First-principles data

HSE06-D3(BJ)//r²SCAN+rVV10 predicts that the etch step Br2(g) → Br (on 1 Ge) + Br (on 1 Si) (Br2 breaking its Br-Br bond) on bare Si0.5Ge0.5(100), with buckled dimers (p(2×2)) (1.22 nm² cell) (remark: its k-points omit Γ, so the gap may be too wide; one random arrangement of the alloy) has a calculated band gap of the thin slab before the reaction step, including surface states of 0.92 eV, an energy of the highest occupied state of the initial slab, referenced to vacuum of -5.43 eV, a vacuum-aligned LUMO level of the starting slab of -4.51 eV and a calculated bandgap of the thin slab with surface states in the adsorbed-product configuration of 1.06 eV.

HSE06-D3(BJ)//r²SCAN+rVV10 gives the etch step F2(g) → F (near the surface, with no covalent bond to it) + F (on 1 B) (F2 breaking its F-F bond) on monolayer h-BN (simulation cell of 1.35 nm²) a calculated band gap of the thin slab before the reaction step, including surface states of 6.08 eV, an energy of the highest occupied state of the initial slab, referenced to vacuum of -7.01 eV, a vacuum-aligned LUMO level of the starting slab of -0.93 eV and a calculated thin-slab energy gap at the reaction saddle point, taking surface states into account of 1.78 eV.